First-principles data

PBE run on Ga₂Al₂N₃As (P3m1), neutral Vac_Ga (next to 1 N), supercell size: 32 atoms finished: largest shift of a host atom = 0.360 Å